When the initial uptake of AsH3 with no inhibitor on H/Ge(100)-(2×1) (1 H per dimer atom) vs a-SiO2 (OH density 4.1 nm⁻²) (partial pressure of the precursor: 10 Pa) is calculated with transition-state theory on ωB97M-V//r2SCAN+rVV10 (no better than guessing on published processes) (remark: r2SCAN+rVV10 missed its lab check on sticking probabilities; first steps on ideal surfaces, not a film's selectivity; one patch of a glass that a learned potential made; the limits are for a further step that takes 1 s or no time; the slab has a lower form; this approach missed its lab check on selectivity; uptake on H-terminated Ge may be too low), the lower bound on log10 of the ratio of the uptake rate on H-terminated Ge to that on SiO2 at 400 °C is -0.6, the lower bound on log10 of the ratio of the uptake rate on H-terminated Ge to that on SiO2 at 500 °C is -0.4, the lower bound on log10 of the ratio of the uptake rate on H-terminated Ge to that on SiO2 at 600 °C is -0.3, the upper limit at 400 °C of log10(uptake rate on H-terminated Ge / uptake rate on SiO2) is 2.8, the upper limit at 500 °C of log10(uptake rate on H-terminated Ge / uptake rate on SiO2) is 2.5 and the upper limit at 600 °C of log10(uptake rate on H-terminated Ge / uptake rate on SiO2) is 2.2.